Crystal; Symmetry; Method; ε′(633 nm); Dielectric loss factor ε″ at 633 nm wavelength
NiAs-type aluminum arsenide; P63/mmc, no. 194; r2SCAN meta-GGA; 35; 22
Pd4As; P-421c, no. 114; r2SCAN meta-GGA; -6.4; 18
SrInSi; P63/mmc; r2SCAN meta-GGA; 11; 13
Au2ZnAl; Cm; r2SCAN meta-GGA; -19; 18
Hf4CuGa; P4/mcc, no. 124; r2SCAN meta-GGA; -2.8; 15
ScRhGa; P-62m, no. 189; r2SCAN meta-GGA; 2.0; 12
AuSn4As3; R3m, no. 160; r2SCAN+rVV10; 8.2; 13
CrRu2Ir; P4/mmm, no. 123; r2SCAN meta-GGA; -3.4; 40
SrAg2TeSe4; Imma, no. 74; r2SCAN+rVV10; -4.3; 22
CuZr4S8; F-43m; r2SCAN meta-GGA; 15; 6.9
Sc3Ni2Ag; P4/mmm, no. 123; r2SCAN meta-GGA; -1.3; 6.2
BaMg5Ga3; Cmcm, no. 63; r2SCAN meta-GGA; -6.9; 23
Ta4RuC2; Cmcm, no. 63; r2SCAN meta-GGA; 7.1; 22
V2RuB2; P4/mbm; r2SCAN meta-GGA; 5.1; 24
KHf2Te4; C2/m, no. 12; r2SCAN+rVV10; 2.9; 4.6
LuFe6Ge6; P6/mmm, no. 191; r2SCAN meta-GGA; 5.8; 23